Calculated properties

[DFT-r2SCAN] RuRhCoAl intermetallic (P3m1), (112̄0) face, t_film = 6.8 Å: density of states within about 0.2 eV of the Fermi level = 0.755 states/eV per atom, spin polarisation near the Fermi level = -28.76 %, largest spin moment on one atom = 2.237 μB
[DFT-PBEsol] SrAuAg intermetallic (Pnma), (1 1 0) face, t_film = 7.9 Å: density of states within about 0.2 eV of the Fermi level = 0.444 states/eV per atom
[DFT-r2SCAN] Ti₃MoNi₂ intermetallic (P4/mmm), (1 1 0) face, t_film = 6.6 Å: density of states within about 0.2 eV of the Fermi level = 1.137 states/eV per atom
[DFT-PBEsol] PtSn₂ intermetallic (P2₁/c), (1 0 0) face, t_film = 12.1 Å: density of states within about 0.2 eV of the Fermi level = 0.490 states/eV per atom
[DFT-r2SCAN] Pt₈Ni intermetallic (I4/mmm), (1 0 0) face, t_film = 4.1 Å: density of states within about 0.2 eV of the Fermi level = 1.025 states/eV per atom, spin polarisation near the Fermi level = -43.42 %, largest spin moment on one atom = 1.092 μB
[DFT-PBEsol] InSn intermetallic (I4₁/amd), (1 1 0) face, t_film = 8.6 Å (remark: doubtful): density of states within about 0.2 eV of the Fermi level = 0.508 states/eV per atom
[BEEF-vdW] PtNi₃Al₄ intermetallic (I4/mmm), (1 0 0) face, t_film = 6.2 Å (remark: doubtful): density of states within about 0.2 eV of the Fermi level = 0.447 states/eV per atom
[DFT-r2SCAN] Ti4SiC2As (P-6m2), (11-20) surface, 6.2 Å film: density of states within about 0.2 eV of the Fermi level = 0.533 states/eV per atom
[LDA+SOC] vanadium selenide V₂Se (P4/nmm), sheet, 3 ML: density of states within about 0.2 eV of the Fermi level = 0.828 states/eV per atom
[DFT-r2SCAN] (1 0 1) La₂SbO₂ surface (I4/mmm), t_film = 11.5 Å (remark: doubtful: the cells may differ in a second way, such as a distortion that only some of them made, so their differences needn't come from the stated change): density of states within about 0.2 eV of the Fermi level = 0.100 states/eV per atom
[DFT-r2SCAN] Pd4Ag3Ga (I4/mmm), (100) surface, 6.2 Å film: density of states within about 0.2 eV of the Fermi level = 0.280 states/eV per atom
[DFT (LDA)] (112̄0) PtSeTe surface (P3m1), t_film = 3.9 Å: density of states within about 0.2 eV of the Fermi level = 0.237 states/eV per atom
[HISS] (3 1 1) L12 CrPt₃ surface, t_film = 5.8 Å: density of states within about 0.2 eV of the Fermi level = 0.385 states/eV per atom, spin polarisation near the Fermi level = 4.18 %
[DFT-PBEsol] ZrCoNiZn intermetallic (F4̄3m), (1 1 0) face, t_film = 4.2 Å (remark: doubtful): density of states within about 0.2 eV of the Fermi level = 0.638 states/eV per atom
[DFT-r2SCAN] (112̄0) 3R-calcium digermanide surface, t_film = 3.9 Å: density of states within about 0.2 eV of the Fermi level = 0.370 states/eV per atom
[DFT-HSE06] titanium gallium carbide Ti₆Ga₂C (Fm3̄m): density of states within about 0.2 eV of the Fermi level = 0.662 states/eV per atom, spin polarisation near the Fermi level = -13.77 %, largest spin moment on one atom = 0.295 μB
[MS1] CaLa₅Au₆ intermetallic (Immm), (0 0 1) face, t_film = 15.7 Å (remark: doubtful): density of states within about 0.2 eV of the Fermi level = 0.706 states/eV per atom
[DFT-r2SCAN] Mg4MnPd5 (P4/mmm), (110) surface, 8.5 Å film (remark: not the ground state; doubtful): density of states within about 0.2 eV of the Fermi level = 0.371 states/eV per atom
[DFT (LDA)] SrRh₂ intermetallic (P6₃/mmc), (101̄0) face, t_film = 14.0 Å: density of states within about 0.2 eV of the Fermi level = 1.174 states/eV per atom
[HSEsol] (112̄0) Ti₄SiC₂S surface (P6̄m2), t_film = 6.2 Å: density of states within about 0.2 eV of the Fermi level = 0.407 states/eV per atom
[DFT-r2SCAN] CaMg₂Cu₄ intermetallic, (100) film, thickness ≈ 13 Å, indices referred to the ordered cell, Ag substituted for the outermost Cu: density of states within about 0.2 eV of the Fermi level = 0.404 states/eV per atom
[DFT-HSE06] tantalum niobium tungsten carbide Ta₂NbWC₄ (R3m), (112̄0) face, t_film = 4.7 Å: density of states within about 0.2 eV of the Fermi level = 0.411 states/eV per atom
[DFT (LDA)] Mg₃PdAu intermetallic (Cmcm), (1 1 0) face, t_film = 9.0 Å (remark: doubtful): density of states within about 0.2 eV of the Fermi level = 0.404 states/eV per atom
[MS-B86bl] Ru3RhAl4 (I4/mmm), (100) surface, 10.5 Å film (remark: doubtful): density of states within about 0.2 eV of the Fermi level = 0.672 states/eV per atom